Simulation summary

adsorbate-free Ru (0001) facet, C atom (bonded to 3 H and Si; one of 3 alike) of intact adsorbed trimethyl(pyrrolidino)silane, surface coverage 0.99 nm⁻² by r2SCAN ΔSCF on r2SCAN+rVV10 geometries (remark: its lab check passed, but had no case like this; the hole is probably overscreened in this small cell; a charge-transfer final state, so the main line may lie higher) -> core-level C 1s binding energy (from the Fermi level, calibrated to one measured line) 285.13 eV
bare AlN(10-10), C atom (in C5H7O2; bonded to 3 H and C; C-C 1.53 Å) of reacted acetylacetone (enol) (split into C5H7O2 (on Al and N) and H (on N)), coverage 1.08 per nm² by PBEsol ΔSCF on r2SCAN+rVV10 geometries (remark: its lab check passed, but had no case like this; other products may be lower) -> core-level C 1s binding energy (from the vacuum level of the adsorbate-free surface, calibrated to one measured line) 288.72 eV
OH-terminated m-ZrO2(-111) (4.5 bridging OH nm⁻²), C atom (bonded to 3 H and Si; one of 6 alike) of intact adsorbed SiMe3(NHSiMe3), surface coverage 0.75 nm⁻² by PBEsol ΔSCF on r2SCAN+rVV10 geometries (remark: its lab check passed, but had no case like this; a bond of the surface opens) -> core-level C 1s binding energy (from the vacuum level of the adsorbate-free surface, calibrated to one measured line) 289.23 eV
amorphous Al2O3 with 7.2 OH per nm², C atom (bonded to 3 H and C; one of 2 alike) of intact adsorbed AlMe2(OiPr), coverage 0.90 per nm² by HSE06 ΔSCF on r2SCAN+rVV10 geometries (remark: its lab check passed, but had no case like this; one small patch, and a learned potential made the glass; the surface is metastable, as it has a lower form; a bond of the surface opens) -> core-level C 1s binding energy (from the vacuum level of the adsorbate-free surface, calibrated to one measured line) 289.91 eV
Si(100)-(2×1), with one OH and one H on each dimer, and every OH on the same side of the row, C atom (in a molecule with no bond to the surface; bonded to 2 H, O and C) of intact adsorbed EtOH, coverage 0.85 per nm² by r2SCAN ΔSCF on r2SCAN+rVV10 geometries -> core-level C 1s binding energy (from the vacuum level of the adsorbate-free surface, calibrated to one measured line) 290.87 eV
hydroxylated m-HfO2(-111) slab with 2.3 singly coordinated and 2.3 bridge-bonded OH groups per nm² of surface, C atom (in C3H9HfNO; bonded to 2 H, N and C) of the adsorbed product of the step (O)2Hf(NEtMe)2* + H2O → (O)2Hf(NEtMe)(OH)* + HNEtMe (earlier: Hf(NEtMe)4 binds at O-H and loses NEtMe as HNEtMe, then the grafted group loses NEtMe as HNEtMe to another O-H), surface coverage 0.76 nm⁻² by PBEsol ΔSCF on r2SCAN+rVV10 geometries (remark: its lab check passed, but had no case like this; the product may have lower forms) -> core-level C 1s binding energy (from the vacuum level of the adsorbate-free surface, calibrated to one measured line) 290.77 eV
bare C54-TiSi2(001), C atom (bonded to H, 2 C and Pt, and to Ti of the surface) of intact adsorbed Pt(MeCp)Me3, coverage 0.64 per nm² by r2SCAN ΔSCF on r2SCAN+rVV10 geometries (remark: its lab check passed, but had no case like this; the thin slab distorts; the surface is metastable, as it has a lower form; partly dissociated, with a bond stretched by over 18%; at best metastable, as a reacted form is lower) -> core-level C 1s binding energy (from the Fermi level, calibrated to one measured line) 284.43 eV
gaseous tetraethoxygermane (Ge(OEt)4), C atom (bonded to 3 H and C; one of 4 alike), single molecule in vacuum by RPBE ΔSCF on r2SCAN+rVV10 geometries -> core-level C 1s binding energy (from the vacuum level, calibrated to one measured line) 290.38 eV, core-level C 1s binding-energy shift (relative to C bonded to 4 H in gaseous CH4) -0.46 eV